Formula & Case & Functional & Remark & Result \\
\hline
ZnO(10-10)-supported Sb_4 (clean surface, wurtzite phase) & minimum-energy configuration found, non-reacted with the surface & HSE06+D3(BJ)//r2SCAN+rVV10 & the same calculation in r2SCAN+rVV10 missed its lab check; the flat form isn't level & energy gain per atom on clustering of isolated adatoms (positive if clustering is favorable) 1.05 eV; E_bind per atom, free-atom reference (positive = stable) 2.92 eV; fragmentation energy into adsorbed clusters of 2 and 2 atoms 0.92 eV \\
adsorbed Bi cluster of size n = 2 on Rh(111) & minimum-energy configuration found, non-reacted with the surface & r2SCAN+rVV10 & this method missed its lab check; the slab's magnetism may be an artefact & energy gain per atom on clustering of isolated adatoms (positive if clustering is favorable) 0.01 eV; detachment energy of one atom to an isolated adatom 0.02 eV; E_bind per atom, free-atom reference (positive = stable) 4.35 eV \\